Calculated properties

TiScO3 (R3c); MS2; DOS near E_F (about ±0.2 eV) 0.171 states/eV per atom; spin polarisation near the Fermi level 93.87 %; max. atomic spin moment m_s 0.770 μB
trigonal Mg2Co (P-3m1, No. 164), constrained to the CoAl2 lattice; DFT (PBE); DOS near E_F (about ±0.2 eV) 0.672 states/eV per atom; average v_F 3.441 10⁵ m/s; spin polarisation near the Fermi level -37.29 %; max. atomic spin moment m_s 0.962 μB
trigonal IrCo2Si6 (P-3m1, No. 164); DFT (r2SCAN); DOS near E_F (about ±0.2 eV) 0.285 states/eV per atom
Pb3Si5 (Cm); DFT (PBE); DOS near E_F (about ±0.2 eV) 0.329 states/eV per atom
hexagonal VHfN2 (P-6m2, No. 187); LAK; DOS near E_F (about ±0.2 eV) 0.433 states/eV per atom
Si3CGe2 (Imm2); GFN1-xTB (tight binding); DOS near E_F (about ±0.2 eV) 0.053 states/eV per atom
cubic MgY (Pm-3m, No. 221), constrained to the YZn lattice; DFT (PBEsol); DOS near E_F (about ±0.2 eV) 0.966 states/eV per atom; average v_F 3.211 10⁵ m/s; G_H 37.03 GPa; E_VRH 96.48 GPa; elastic modulus C11 102.2 GPa; elastic modulus C12 71.13 GPa
orthorhombic TiW2ZrSi4 (Pmm2, No. 25), at 8 GPa; DFT (PBE); DOS near E_F (about ±0.2 eV) 0.375 states/eV per atom
PtCu5 (P2/m), on the lattice of PtNi5; LDA (VWN); DOS near E_F (about ±0.2 eV) 0.334 states/eV per atom
rhombohedral Nb3VN4 (R-3m, No. 166), at 10 GPa; DFT (PBEsol); DOS near E_F (about ±0.2 eV) 0.558 states/eV per atom
tetragonal Cr2HfN3 (I4/mmm, No. 139); DFT (PBEsol); DOS near E_F (about ±0.2 eV) 0.464 states/eV per atom; spin polarisation near the Fermi level 36.16 %; max. atomic spin moment m_s 2.549 μB
B2 nitinol (Pm-3m, No. 221), at 9 GPa; DFT (PBEsol); DOS near E_F (about ±0.2 eV) 1.299 states/eV per atom; average v_F 3.630 10⁵ m/s
hexagonal TiF (titanium monofluoride) (P6_3/mmc, No. 194), at 10 GPa; DFT (PBEsol); DOS near E_F (about ±0.2 eV) 0.984 states/eV per atom
tetragonal Nb2S5 (I4/mmm, No. 139), at 2 GPa; GFN1-xTB (tight binding); DOS near E_F (about ±0.2 eV) 0.658 states/eV per atom
hexagonal TlZnGd (P6_3/mmc, No. 194); DFT (PBE) (remark: doubtful); DOS near E_F (about ±0.2 eV) 0.545 states/eV per atom; spin polarisation near the Fermi level -29.46 %
PbTiSe2Te2, freestanding sheet; rVV10; DOS near E_F (about ±0.2 eV) 0.551 states/eV per atom
HfZr2TiSi4 (Pmm2), at 9 GPa; WC; DOS near E_F (about ±0.2 eV) 0.470 states/eV per atom
hexagonal TaHfN2 (P-6m2, No. 187); DFT (PBEsol); DOS near E_F (about ±0.2 eV) 0.455 states/eV per atom; average v_F 3.631 10⁵ m/s
MoIrSi (F-43m); DFT (LDA); DOS near E_F (about ±0.2 eV) 0.721 states/eV per atom
orthorhombic Sn2NiCu2Ag3 (Pmm2, No. 25), -2.25% isotropic strain within the (001) plane; DFT (r2SCAN); DOS near E_F (about ±0.2 eV) 0.328 states/eV per atom; strain energy 6.706 meV/atom; half-trace of the in-plane stress tensor (compression negative) -2.691 GPa
orthorhombic ordered Sn0.5Si0.5 (Pmma, No. 51), -3% equibiaxial strain in (010), other strain components zero; DFT (PBEsol); DOS near E_F (about ±0.2 eV) 0.152 states/eV per atom; strain energy 22.14 meV/atom; half-trace of the in-plane stress tensor (compression negative) -4.732 GPa
hexagonal InAlZr4N2 (P-6m2, No. 187), constrained to the Ti4AlInN2 lattice; DFT (LDA); DOS near E_F (about ±0.2 eV) 0.316 states/eV per atom
Ag2Cu3Al3 (C2/m), at 2 GPa; DFT (PBEsol); DOS near E_F (about ±0.2 eV) 0.223 states/eV per atom
Li2VSe2 (P-4m2); DFT (LDA); DOS near E_F (about ±0.2 eV) 0.520 states/eV per atom; spin polarisation near the Fermi level 83.85 %; max. atomic spin moment m_s 2.263 μB